Al2Pt3Nb (P4/mmm, no. 123), (110)-oriented surface, 8.0 Å thick film
functional: HSEsol+SOC
D(E) averaged from about 0.2 eV below to about 0.2 eV above E_F: 0.457 states/eV per atom

Ga2SrSi2 (P-3m1, no. 164), (11-20)-oriented surface, 8.4 Å thick film
functional: DFT (LDA)
D(E) averaged from about 0.2 eV below to about 0.2 eV above E_F: 0.197 states/eV per atom

RuV7 (I4/mmm, no. 139), (100)-oriented surface, 4.2 Å thick film
functional: hybrid DFT (HSE06)
D(E) averaged from about 0.2 eV below to about 0.2 eV above E_F: 1.165 states/eV per atom

Au2Ta3 (I4/mmm, no. 139), (001)-oriented surface, 7.6 Å thick film
functional: DFT (LDA)
D(E) averaged from about 0.2 eV below to about 0.2 eV above E_F: 0.992 states/eV per atom

InIr2Zr (I4/mmm, no. 139)
functional: DFT (PBEsol)
D(E) averaged from about 0.2 eV below to about 0.2 eV above E_F: 0.257 states/eV per atom
average v_F: 8.065 10⁵ m/s
Voigt–Reuss–Hill shear modulus: 95.04 GPa
aggregate Young's modulus Y (VRH): 248.6 GPa
stiffness matrix element C11: 298.5 GPa
stiffness matrix element C12: 160.4 GPa

Al5CuRh4 (P4/mmm, no. 123), (101)-oriented surface, 11.6 Å thick film
functional: hybrid DFT (HSE06)
D(E) averaged from about 0.2 eV below to about 0.2 eV above E_F: 0.255 states/eV per atom

Ga2IrBa (P6_3/mmc, no. 194), (10-10)-oriented surface, 11.1 Å thick film
functional: hybrid DFT (HSE06)
D(E) averaged from about 0.2 eV below to about 0.2 eV above E_F: 0.568 states/eV per atom

ScTeSe (Cmcm, no. 63), (010)-oriented surface, 7.2 Å thick film
functional: r2SCAN+rVV10
D(E) averaged from about 0.2 eV below to about 0.2 eV above E_F: 1.587 states/eV per atom

Cu3Sc3SiGe2 (P-62m, no. 189), (10-10)-oriented surface, 11.1 Å thick film
functional: hybrid DFT (HSE06)
D(E) averaged from about 0.2 eV below to about 0.2 eV above E_F: 0.161 states/eV per atom

Sn3Au2 (R-3c, no. 167)
functional: r2SCAN-L
D(E) averaged from about 0.2 eV below to about 0.2 eV above E_F: 0.443 states/eV per atom

CuYSb2 (P4/nmm, no. 129), (100)-oriented surface, 10.6 Å thick film
functional: DFT (PBEsol)
D(E) averaged from about 0.2 eV below to about 0.2 eV above E_F: 0.332 states/eV per atom

FeIr2Pd (R-3m), (11-20) surface, 6.7 Å film
functional: DFT (PBEsol)
D(E) averaged from about 0.2 eV below to about 0.2 eV above E_F: 1.347 states/eV per atom
spin polarization near the Fermi level: 6.62 %
maximum atom-resolved spin moment: 2.843 μ_B

Co2HoSi2 (I4/mmm, no. 139), (100)-oriented surface, 5.7 Å thick film
functional: DFT (PBEsol)
D(E) averaged from about 0.2 eV below to about 0.2 eV above E_F: 1.473 states/eV per atom
spin polarization near the Fermi level: -50.87 %
maximum atom-resolved spin moment: 3.694 μ_B

NiIrSrSb2, slab model of the (100) surface, about 11 Å thick, orientation given in the ordered crystal's axes, with ruthenium in place of the outermost iridium
functional: TM
D(E) averaged from about 0.2 eV below to about 0.2 eV above E_F: 0.710 states/eV per atom

AlCuCoTa (P4mm, no. 99), (110)-oriented surface, 9.9 Å thick film
functional: DFT (LDA)
D(E) averaged from about 0.2 eV below to about 0.2 eV above E_F: 0.678 states/eV per atom

Al2AgMgSr (Imm2, no. 44), (010)-oriented surface, 4.5 Å thick film
functional: hybrid DFT (HSE06)
D(E) averaged from about 0.2 eV below to about 0.2 eV above E_F: 0.524 states/eV per atom